DFT results

Task: estimate the DD-RSH-CAM result for a K interstitial defect in cubic SrTiO3.
Answer: distance from the K atom to its nearest neighbour, O (charge +1) 2.28 Å and distance from the K atom to its nearest neighbour, O (charge 0) 2.27 Å